DFT results

Task: estimate the r2SCAN+rVV10 result for a neutral Ni-site vacancy (V_Ni) (next to 2 Pt and 6 Sn) in Pt2Ni3Sn4 (space group P3m1) (36-atom simulation cell, with respect to the elemental phases).
Answer: formation energy E_f 0.94 eV

Task: estimate the r2SCAN+D3(BJ)-ATM result for neutral interstitial Ti (Ti_i) in ZrTi3O8 (space group P-4m2) (48-atom simulation cell, with respect to the elemental phases) (remark: doubtful).
Answer: formation energy E_f -0.04 eV

Q: What does DFT (PBEsol) give for a neutral Pt antisite on the Ir site (Pt_Ir) (site 3 of 3) in Mo2Ir5Pt (space group Amm2) (32-atom simulation cell, with respect to the elemental phases)?
A: The formation energy E_f is 0.21 eV.

Q: What does DFT (PBEsol) give for a neutral O vacancy in WTlOBr4 (space group C2/m) (28-atom cell, from the pure elements) (remark: doubtful: it includes the strain energy of another functional's geometry)?
A: The formation energy E_f is 5.65 eV.

Q: What does HSE06 hybrid DFT give for a neutral Pt-site vacancy (V_Pt) (next to 1 S and 5 Te) in a sheet of Pt2STe3 (36-atom simulation cell, with respect to the elemental phases) (remark: doubtful: the cell, or its vacuum, may be too small for this result)?
A: The formation energy E_f is 2.90 eV.

Q: What does PET-MAD-S 1.6 (machine-learned potential) give for neutral interstitial Pd (Pd_i) in Pd7SnSb2 (space group I4/mmm) (30-atom simulation cell, with respect to the elemental phases)?
A: The formation energy E_f is -0.40 eV.

Q: What does r2SCAN+SOC give for a neutral Ti antisite on the Pt site (Ti_Pt) (site 3 of 3) in Ti4CoPt3Si4 (space group Pm) (24-atom simulation cell, with respect to the elemental phases) (remark: doubtful: it includes the strain energy of another functional's geometry)?
A: The formation energy E_f is 1.43 eV.

Q: What does r2SCAN meta-GGA give for a neutral B interstitial defect (B_i) in RuIr3 (space group Pm-3m) (supercell of 32 atoms, under ruthenium-rich conditions) (remark: doubtful)?
A: The formation energy E_f is 0.79 eV.